First-principles data

Formula; Space group; Case; Functional; Remark; Result
hafnon (HfSiO4); -; oxygen-site vacancy paired with substitutional aluminum on the silicon site, charge 0, spin 1/2, about Cs symmetry, nucleus: O with 1 Si at 1.65 Å and 2 Hf at 2.15 to 2.24 Å, 3.85 Å from the atom with the most spin; r²SCAN on HSE06 geometries; the sign means little, as η is near 1; electric quadrupole interaction constant eQV_zz/h of O-17 3.31 MHz
monoclinic ZrO2; P21/c; C on O's site next to Sc on Zr's site, charge +1, spin 1, on the O site with 3 Zr at a mean 2.09 Å, about C1 symmetry, nucleus: O with 3 Zr at 2.04 to 2.13 Å, 2.74 Å from the atom with the most spin; r²SCAN on HSE06 geometries; -; "electric quadrupole interaction constant eQV_zz/h of O-17 -0.54 MHz; ∫(ρ↑ − ρ↓) dV over the atom's Voronoi cell 0.047 electrons"
cubic Y2O3; Ia-3; vacancy of O next to a vacancy of Y, charge 0, spin 1/2, on the Y site with 6 O at a mean 2.28 Å, about C1 symmetry, nucleus: O with 3 Y at 2.12 to 2.22 Å, 3.28 Å from the atom with the most spin; r²SCAN on HSE06 geometries; "this charge is never the stable one; the sign means little, as η is near 1"; electric quadrupole interaction constant eQV_zz/h of O-17 -1.82 MHz
ferroelectric orthorhombic HfO2; -; substitutional titanium on the hafnium site, charge -1, spin 1/2, about C1 symmetry, nucleus: O with 3 Hf at 2.09 to 2.20 Å and 1 Ti at 2.18 Å, 2.18 Å from the atom with the most spin; r²SCAN on HSE06 geometries; the electron may be partly the host's own; "electric quadrupole interaction constant eQV_zz/h of O-17 -1.55 MHz; ∫(ρ↑ − ρ↓) dV over the atom's Voronoi cell 0.014 electrons"
quartz (SiO2); P3221; substitutional tellurium on the oxygen site, charge +1, spin 1/2, about C1 symmetry, nucleus: O with 2 Si at 1.63 Å, 3.11 Å from the atom with the most spin; r²SCAN on HSE06 geometries; -; "electric quadrupole interaction constant eQV_zz/h of O-17 -4.92 MHz; ∫(ρ↑ − ρ↓) dV over the atom's Voronoi cell 0.054 electrons"
A-type La2O3; -; oxygen-site vacancy paired with substitutional zirconium on the lanthanum site, charge -2, spin 3/2, on the O site with 4 La at a mean 2.39 Å, about C3v symmetry, nucleus: O with 4 La at 2.34 to 2.49 Å, 5.9 Å from the atom with the most spin; r²SCAN on HSE06 geometries; -; "electric quadrupole interaction constant eQV_zz/h of O-17 -0.65 MHz; ∫(ρ↑ − ρ↓) dV over the atom's Voronoi cell 0.006 electrons"
beta-Ga2O3; C2/m; Mg on Ga's site next to Mg on Ga's site, charge 0, spin 1, on the Ga site with 4 O at a mean 1.84 Å and the Ga site with 6 O at a mean 2.00 Å, about C1 symmetry, nucleus: O with 3 Ga at 1.86 to 2.00 Å, 2.48 Å from the atom with the most spin; r²SCAN on HSE06 geometries; -; "electric quadrupole interaction constant eQV_zz/h of O-17 2.39 MHz; ∫(ρ↑ − ρ↓) dV over the atom's Voronoi cell 0.178 electrons"
α-Al2O3; -; substitutional platinum on the aluminum site, charge -1, spin 1, about C3 symmetry, nucleus: O with 4 Al at 1.85 to 1.99 Å, 4.8 Å from the atom with the most spin, mean of 3 alike; r²SCAN on HSE06 geometries; -; "electric quadrupole interaction constant eQV_zz/h of O-17 2.73 MHz; ∫(ρ↑ − ρ↓) dV over the atom's Voronoi cell 0.005 electrons"
MgO; Fm-3m; magnesium-site vacancy paired with substitutional gallium on the magnesium site, charge +2, spin 3/2, about C2v symmetry, nucleus: O with 5 Mg at 2.13 to 2.23 Å, with the most spin, mean of 2 alike; r²SCAN on HSE06 geometries; -; "electric quadrupole interaction constant eQV_zz/h of O-17 -11.2 MHz; ∫(ρ↑ − ρ↓) dV over the atom's Voronoi cell 0.629 electrons"
bixbyite In2O3; Ia-3; substitutional gallium on the indium site paired with substitutional gallium on the indium site, charge +1, spin 1/2, on the In site with 6 O at a mean 2.18 Å and the In site with 6 O at a mean 2.19 Å, about C1 symmetry, nucleus: O with 1 Ga at 2.08 Å and 2 In at 2.19 to 2.31 Å, with the most spin; r²SCAN on HSE06 geometries; -; "electric quadrupole interaction constant eQV_zz/h of O-17 -11.0 MHz; ∫(ρ↑ − ρ↓) dV over the atom's Voronoi cell 0.737 electrons"
cassiterite (SnO2); -; substitutional zinc on the tin site paired with substitutional nitrogen on the oxygen site, charge -2, spin 1/2, about C2v symmetry, nucleus: O with 2 Sn at 1.98 to 2.00 Å and 1 Zn at 2.14 Å, 2.95 Å from the atom with the most spin, mean of 4 alike; DD-PBE0 on HSE06 geometries; the sign means little, as η is near 1; electric quadrupole interaction constant eQV_zz/h of O-17 5.84 MHz
ZrSiO4; I41/amd; F on O's site next to Y on Zr's site, charge +1, spin 1/2, about C1 symmetry, nucleus: O with 1 Si at 1.60 Å, 1 Zr at 2.21 Å and 1 Y at 2.33 Å, 2.53 Å from the atom with the most spin; r²SCAN on HSE06 geometries; -; "electric quadrupole interaction constant eQV_zz/h of O-17 -2.93 MHz; ∫(ρ↑ − ρ↓) dV over the atom's Voronoi cell 0.065 electrons"
HfZrO4; Pc; F on O's site next to Ti on Hf's site, polar orthorhombic phase, Hf and Zr in alternate (001) planes, charge +2, spin 1/2, on the O site with 1 Hf and 2 Zr at a mean 2.11 Å, about C1 symmetry, nucleus: O with 2 Hf at 2.06 to 2.11 Å and 1 Zr at 2.19 Å, 2.78 Å from the atom with the most spin; r²SCAN on HSE06 geometries; -; "electric quadrupole interaction constant eQV_zz/h of O-17 0.85 MHz; ∫(ρ↑ − ρ↓) dV over the atom's Voronoi cell 0.035 electrons"
rutile GeO2; P42/mnm; Ru on Ge's site, charge +1, spin 3/2, about D2h symmetry, nucleus: O with 3 Ge at 1.88 to 1.91 Å, 3.45 Å from the atom with the most spin, mean of 4 alike; r²SCAN on HSE06 geometries; -; "electric quadrupole interaction constant eQV_zz/h of O-17 8.00 MHz; ∫(ρ↑ − ρ↓) dV over the atom's Voronoi cell 0.015 electrons"
tetragonal SrTiO3; I4/mcm; Ru on Ti's site, charge +2, spin 1, about C1 symmetry, nucleus: O with 1 Ru at 1.87 Å, 1 Ti at 2.12 Å and 3 Sr at 2.71 to 2.81 Å, 1.87 Å from the atom with the most spin; r²SCAN on HSE06 geometries; "some of the distortion may be the host's own; the sign means little, as η is near 1"; electric quadrupole interaction constant eQV_zz/h of O-17 2.89 MHz
rutile TiO2; P42/mnm; F on O's site next to F on O's site, charge +1, spin 1/2, about C1 symmetry, nucleus: O with 3 Ti at 1.86 to 2.02 Å, 2.02 Å from the atom with the most spin; DD-PBE0 on HSE06 geometries; "this charge is never the stable one; the sign means little, as η is near 1"; electric quadrupole interaction constant eQV_zz/h of O-17 1.14 MHz
Si2N2O; Cmc21; C on N's site next to O on N's site, charge +1, spin 1/2, about C1 symmetry, nucleus: O with 3 Si at 1.76 to 1.80 Å, part of the defect, 2.8 Å from the atom with the most spin; r²SCAN on HSE06 geometries; -; "electric quadrupole interaction constant eQV_zz/h of O-17 6.20 MHz; ∫(ρ↑ − ρ↓) dV over the atom's Voronoi cell -0.001 electrons"